First-principles data

| compound | case | functional | remark | result |
|---|---|---|---|---|
| amorphous In-Ga-Zn-O (In:Ga:Zn = 2:3:1) | O atom (bonded to 1 In, 2 Ga and 1 Zn; 3.63 Å from the defect) at an O vacancy (charge +2; the missing O was bonded to 1 In, 1 Ga and 1 Zn; nearest metals Zn at 2.3 Å, In at 2.4 Å, Ga at 2.6 Å, In at 3.0 Å and In at 3.2 Å) | LAK on r2SCAN geometries | such values missed their lab check; a learned potential made the glass; includes a lasting rearrangement of the glass | quadrupole coupling C_Q of ¹⁷O 3.65 MHz |
| MgO (magnesia) | complex of a B dopant on a Mg site and a Ti dopant on a Mg site (BMg–TiMg), charge +2, spin 1/2, about C1 symmetry, nucleus: O with 1 Ti at 2.09 Å and 5 Mg at 2.11 to 2.12 Å, 2.09 Å from the atom with the most spin | HSE06 hybrid DFT | - | isotropic ¹⁷O hyperfine coupling a 0.91 MHz; axial ¹⁷O hyperfine coupling b (A∥ = a + 2b) -3.98 MHz; quadrupole coupling eQVzz/h of ¹⁷O 0.84 MHz; field-gradient asymmetry η 0.65; net spin on the atom (in its Voronoi cell) 0.027 electrons; net p spin on the atom (in its PAW sphere) 0.009 electrons |
| reaction N2H4* → 2 NH2* on Ru(0001) precovered with 3.1 Me-amd per nm² | 1.59 nm² cell, Me-amd: N,N'-dimethylacetamidinate | r2SCAN+rVV10//rev-vdW-DF2 | the same calculation in rev-vdW-DF2 missed its lab check on clean surfaces' barriers; any barrier to entering the layer is left out | energy of the transition state relative to the gas-phase reactant -0.34 eV |
| amorphous gallium zinc oxide with an atomic Ga:Zn ratio of 1:2 | Ga atom (with a share of the trapped electrons; neighbours O at 1.86, 1.93 and 2.00 Å; nearest metal Zn at 2.60 Å; 1.72 Å from the defect) at an O vacancy (charge 0; the missing O was bonded to 1 Ga and 3 Zn; nearest metals Zn at 1.5 Å, Ga at 1.7 Å, Zn at 2.2 Å, Zn at 2.2 Å and Zn at 3.3 Å) | LAK ΔSCF on r2SCAN geometries | not checked against measurements; a learned potential made the glass | core-level Ga 2p binding-energy shift (relative to its element's mean in the defect-free film) -0.38 eV |
| a shorted capacitor of polar (Pca21) Hf0.5Zr0.5O2 (001) between Nb(110) electrodes | 8 cation planes thick, ordered alloy, bcc Nb strained to fit the film, abrupt single-domain model, polarization counted from cubic fluorite, polarized from bottom to top, with one O moved from the film's outermost layer into the electrode at the bottom interface, one per 79 Å², neutral cell | PBEsol on r2SCAN+rVV10 geometries | the same calculation in r2SCAN+rVV10 missed its lab check | energy to move that O into the electrode 0.85 eV |
| Si (elemental silicon) | complex of Al at a substitutional site and S at a substitutional site (AlSi–SSi), ground-state configuration in each charge state | HSE06 hybrid DFT | - | transition level above valence band (+1/0) 0.90 eV; pressure coefficient of the transition level's height above the valence band (+1/0) 8 meV/GPa; pressure coefficient of the transition level's depth below the conduction band (+1/0) -26 meV/GPa |
| Pca2₁ ZrO₂ | (011) film, -3% biaxial strain, lowest-barrier unconstrained switching path found, 32 f.u. | HSE06 on r2SCAN+rVV10 geometries | not checked against measurements; the path passes a structure below both polar states | switching barrier 8.9 meV per formula unit |
| B1 lead(II) selenide | C dopant on a Pb site (CPb), best-case growth conditions for incorporation, μ_C = 0 eV and μ_Pb = -1.33 eV with the elemental standard states as zero | r2SCAN+rVV10 with HSE06 band edges | a lower state may be missing; not checked against measurements | formation energy with Fermi level at valence band top (charge +1) 3.96 eV |